Computed values

formula	symmetry	lab value	method	result
Zr12Sn2TcSiO32	Fmm2	-	PBE0	calculated bandgap energy 4.10 eV
monoclinic K3AlO3	#12	-	GW (G0W0 from r2SCAN)	calculated bandgap energy 5.85 eV
cubic Au2GaAl3	#224	-	r2SCAN	K0 115 GPa
MnNi12Si12	Pmmm	-	r2SCAN	maximum magnetic moment on an individual atom 3.55 μB; magnetization 0.00 T; magnitude of the spin polarisation P at the Fermi energy 0.00 %; E(lowest non-FM order) − E(FM) -48 meV per magnetic atom
rhombohedral Li2Mg2Hf3N6	#166	-	r2SCAN	modulus of rigidity 136 GPa; Young's modulus E 324 GPa
Cu3AsS4	P-43m	Cu3AsS4 (enargite, Pmn21): band gap = 1.3 eV	HSE06+D3	calculated bandgap energy 0.15 eV
tetragonal KInSb2	#136	-	r2SCAN+rVV10	calculated bandgap energy 0.56 eV
orthorhombic lanthanum yttrium oxide	#62	-	HSE06	calculated bandgap energy 3.92 eV